compound & space group & theory & result \\
\hline
antifluorite Rb2Te & Fm-3m & DFT-PBEsol & lowest optical phonon at the zone centre (negative if imaginary) 71.76 cm⁻¹ \\
TiSiP$_{2}$ & Pm, #6 & DFT-PBEsol & elastic Debye temperature 640.0 K \\